Calculated properties

Crystal & Symmetry & System & Functional & Stokes shift of the Ce³⁺ emission [eV] \\
\hline
AlGd$_3$O$_6$ & Cmc2$_1$ & - & PBEsol ΔSCF & 0.51 \\
Sr2SiS4 & P21/m & site: Sr1 & r2SCAN+U ΔSCF & 0.37 \\
AlSrSiN$_3$ & Cc & - & r2SCAN+U ΔSCF & 0.35 \\
lanthanum oxybromide (LaOBr) & P4/nmm & - & r2SCAN+U ΔSCF & 0.30 \\
MgSrBaSi$_2$O$_7$ & P2$_1$ & - & r2SCAN+U ΔSCF & 0.14 \\
Sc$_4$Ba$_3$O$_9$ & R-3m & site: Ba2 & r2SCAN+U ΔSCF & 0.50 \\
Ba$_2$MgB$_2$O$_6$ & R-3m & - & r2SCAN+U ΔSCF & 0.75 \\